formula  symmetry  case  theory  remark  result
tetragonal Al2Ga2Ca  P4/nmm, tetragonal  (1 0 0) surface plane, 6.4 Å film  WC  -  electronic density of states near the Fermi level (within about 0.2 eV) 0.487 states/eV per atom
RuRhNi2Al4  P4/mmm  Co substituting for Ru, 1 in 4  HISS  -  electronic density of states near the Fermi level (within about 0.4 eV) 0.193 states/eV per atom; spin polarization near EF 35.25 %; max. atomic spin moment ms 1.629 μ_B
Y2Pt3ZnGa4  C222  Ni substituting for Pt (4-fold site), 1 in 9  r2SCAN+rVV10  -  substitutional energy 1.2 eV
monoclinic Nb2PdTe5Se  Cm, monoclinic  -  r2SCAN+rVV10  -  E_f -0.5 eV per atom
orthorhombic NiEuSi2  Cmcm, orthorhombic  point defect Sr_Eu, 1 in 8  PBEsol  not the ground state  substitutional energy 0.9 eV
monoclinic CuAuSeS3  P2_1/m, monoclinic  (0 0 1) surface plane, 15.3 Å film  r2SCAN  -  γ_surf 0.3 J/m²
orthorhombic Y4ON  F222, orthorhombic  -  PBEsol  -  volume 20 Å³/atom
Pt2MnSe6  -  two-dimensional structure  PBEsol  -  E_vac − E_CBM 4.9 eV